Calculated properties

Q: What does GGA-PBEsol give for Rh in Fm-3m (in tension along [210], other stresses relaxed) (remark: not checked against measurements)?
A: The engineering tensile strain at peak stress is 10 %.

Task: estimate the rev-vdW-DF2//r²SCAN+rVV10 result for acetone adsorbed on hydroxylated α-Al2O3(0001), with 15.3 bridging OH per nm² (coverage 0.73 per nm², intact) (remark: not checked against measurements).
Answer: binding energy to the surface (negative if bound) -0.57 eV

Task: estimate the LC-ωPBE-D3(BJ)/SMD//B3LYP-D4 result for aqueous-phase hydrolytic Si–Br bond scission facilitated by HF in the SiH(SiH3)2–Br cluster representing a halogen-etched Si surface (3 further explicit waters, etchant at 1 mol/L, associative path) (remark: this method missed its lab check; rough, as its top isn't a saddle).
Answer: Gibbs free energy barrier at 25 °C (largest rise from the reactants or any preceding minimum) 32.9 kJ/mol and log10 of the Eyring rate constant per bond (s⁻¹) at 25 °C and 1 M etchant 7.0

Task: estimate the r²SCAN+rVV10 result for a freestanding ZrO2 membrane with (111) faces and 5 cation layers, derived from the monoclinic P21/c polymorph (with 1 × (O added as a peroxide) on each face per 49 Å² cell) (remark: not checked against measurements; the k-mesh can miss a band edge).
Answer: ionisation potential averaged over the two faces 6.57 eV, electron affinity referenced to the mean vacuum level of the two surfaces 3.15 eV and calculated VBM–CBM gap (counting any surface states) 3.41 eV

Q: What does r²SCAN+rVV10 give for La/P-substituted TiO2 with the α-PbO2 crystal structure (1 Ti-site La and 1 Ti-site P per 8 f.u.) (lowest arrangement found, stress-free) (remark: this method missed its lab check; the rutile cell is partly reconstructed; the α-PbO2-type cell is probably only metastable; the α-PbO2-type cell is partly reconstructed; these methods wrongly put other TiO2 phases below rutile; the α-PbO2-type cell's phonons weren't tested)?
A: The relative energy (rutile = 0) is -46.5 meV per formula unit.

Task: estimate the HSE06 (relaxed in HSE06) result for interstitial F in amorphous In-Ga-Zn oxide (In:Ga:Zn = 1:4:1) (at a site where it rests at charge -1 as a fluoride ion, with F bonded to Ga at 1.96 Å, Ga at 2.11 Å, Fermi level at the conduction band minimum, against ½F2) (remark: a learned potential made the glass; not checked against measurements; one site in one model).
Answer: E_form, charge state -1 -3.11 eV

Task: estimate the r²SCAN result for nickel monoaluminide in Pm-3m, cubic (in tension along [100], other stresses relaxed).
Answer: lateral strain ε_lat parallel to [010] at 1% axial extension -0.4 %, lateral strain ε_lat parallel to [010] at 2.5% axial extension -1.0 %, lateral strain ε_lat parallel to [010] at 5% axial extension -1.9 %, lateral strain ε_lat parallel to [010] at 7.5% axial extension -2.8 %, lateral strain ε_lat parallel to [010] at 10% axial extension -3.8 % and lateral strain ε_lat parallel to [010] at 12.5% axial extension -4.7 %

Q: What does PBEsol ΔSCF on r²SCAN+rVV10 geometries give for a Xe atom (no bond to the surface) of reacted XeF2 (split into Xe (with no bond to the surface) and 2 × F (on Ge)) on pristine p(2×2)-reconstructed Ge(100) with buckled dimers (coverage 0.78 per nm²) (remark: not checked against measurements; other products may be lower)?
A: The Xe 3d5/2 chemical shift referenced to the xenon atom bonded to 2 F in the free XeF2 molecule is -4.41 eV.

Q: What does r²SCAN+rVV10//rev-vdW-DF2 give for CH3CCHCCH on Al/Ir-terminated IrAl(110) (remark: the same calculation in rev-vdW-DF2 missed its lab check)?
A: The formation energy (reference species: CH4(g), H2(g)) is 5.43 eV.

Q: What does r²SCAN give for a Zn atom (bonded to 4 O; 2.90 Å from the defect) at interstitial H (charge -1; as a hydroxyl; nearest metals Ga at 2.5 Å, Ga at 2.6 Å, Zn at 2.6 Å, Ga at 2.8 Å and Zn at 2.9 Å) in a-InGaZnO4 cooled at a rate of 270 × 10¹² K/s (remark: such values missed their lab check; a learned potential made the glass; it may ionize in a larger cell; metals trap two of the electrons, and in HSE06 such forms are almost never as stable as charge +1)?
A: The C_Q(⁶⁷Zn) is 23.4 MHz and the EFG tensor asymmetry is 0.14.

Q: What does HSE give for O-deficient site (V_O) with added N close to the a-HfO2/a-In2O3 interface (1.3 Å into the amorphous In2O3 from interface 1) (remark: one site in one model; shallow levels aren't counted; includes a wider rearrangement of the stack)?
A: The Fermi-level-independent charge state in the band gap of amorphous In2O3 is 4 e.

Q: What does CCSD(T)//PBE0-D3(BJ) give for the gas-phase reaction SiCl2(NH2)2 → SiCl(NH2)2 + Cl?
A: The bond strength as the dissociation enthalpy at T = 298 K is 478.2 kJ/mol.

Q: What does HSE06 on r²SCAN geometries give for Zn-site-doped ZnO (P63mc, [Nb]/([Nb]+[Zn]) = 2.78%, N_Nb = 1.2×10²¹ cm⁻³) (periodic array of neutral dopants, at the undoped r2SCAN lattice, site symmetry m, no spin-orbit coupling) (remark: not checked against measurements; another form is close in energy, and other methods may prefer it)?
A: The EF − EC is 1.186 eV.

Q: What does HSE06-D3(BJ)//r²SCAN+rVV10 give for tricarbonyl(2,3-dimethylbutadiene)ruthenium adsorbed on a full inhibitor layer of acetylacetone (enol) (bound by Hacac + NH2* → C5H7O2* + NH3; 3.4 per nm²) on amorphous Si3N4 film surface with NH2 and NH site densities of 4.3 and 4.3 nm⁻², respectively (1.16 nm² cell) (remark: not checked against measurements; one patch of a glass that a learned potential made; the slab has a lower form)?
A: The molecular E_ads, negative for exothermic adsorption is -0.61 eV.

Task: estimate the r²SCAN result for Ir self-diffusion along the coincidence interface of Ir(111) with N-terminated wurtzite AlN(000-1) (matched at 4:3 surface cells, rotated by 30°, AlN strained by 1% and 1%) (remark: this method missed its lab check; an idealized interface).
Answer: Ir vacancy formation energy 1.83 eV and Ir self-interstitial formation energy 0.57 eV

Q: What does PBEsol on HSE06 geometries give for the V(In)-V(P) associate in indium monophosphide (charge +1, spin 1/2, about Cs symmetry, nucleus: In with 4 P at 2.54 to 2.57 Å, 2.56 Å from the atom with the most spin)?
A: The integrated spin magnetization in the atom's Voronoi volume is 0.004 electrons.